Computed values

When W on Hf's site next to Zr on Hf's site in monoclinic HfO2 in P21/c (charge +1, spin 1/2, about C1 symmetry, nucleus: Zr with 7 O at 2.04 to 2.29 Å, part of the defect, 3.45 Å from the atom with the most spin) is calculated with HSE, the net spin on the atom (in its Voronoi cell) is 0.001 electrons and the net d spin on the atom (in its PAW sphere) is 0.001 electrons.

When the S_Si-Se_Si associate in Si (charge +1, spin 1/2, about C3v symmetry, nucleus: Si with 4 Si at 2.35 to 2.36 Å, 3.86 Å from the atom with the most spin, mean of 3 alike) is calculated with HSE (remark: probably depends on the cell's size; sensitive to the k-mesh), the net spin on the atom (in its Voronoi cell) is 0.006 electrons and the net s spin on the atom (in its PAW sphere) is 0.002 electrons.

When F on O's site next to La on Zr's site in HfZrO4 in Pc (polar orthorhombic phase, Hf and Zr in alternate (001) planes, charge +1, spin 1/2, on the O site with 2 Hf and 1 Zr at a mean 2.11 Å, about C1 symmetry, nucleus: La with 7 O at 2.29 to 2.94 Å and 1 F at 2.47 Å, part of the defect, 2.32 Å from the atom with the most spin) is calculated with PBEsol on HSE06 geometries (remark: a lower, rearranged state exists), the net spin on the atom (in its Voronoi cell) is 0.036 electrons.

We ran DD-PBE0 on HSE06 geometries on P on Si's site next to vanadium (V, which isn't a vacancy) on Si's site in 4H-SiC in P63mc (4H polytype, charge 0, spin 1, on the quasi-cubic site of Si and the quasi-cubic site of Si, about C1 symmetry, nucleus: P with 4 C at 1.76 to 1.83 Å, part of the defect, 3.11 Å from the atom with the most spin) and found that its net spin on the atom (in its Voronoi cell) is 0.013 electrons.

We ran PBEsol on HSE06 geometries on the Si_Ga-V_Ga associate in GaP (charge 0, spin 1, about Cs symmetry, nucleus: Si with 4 P at 2.23 to 2.30 Å, part of the defect, 4.55 Å from the atom with the most spin) and found that its net spin on the atom (in its Voronoi cell) is 0.001 electrons.